First-principles data

Q: What does PET-OMAD-S (machine-learned potential) give for CuScCl₄ (space group I-4)?
A: The formation energy per atom is -1.5 eV atom⁻¹.

Q: What does r2SCAN give for TlNaTeBr4Cl2 (space group C2)?
A: The formation energy per atom is -1.0 eV atom⁻¹.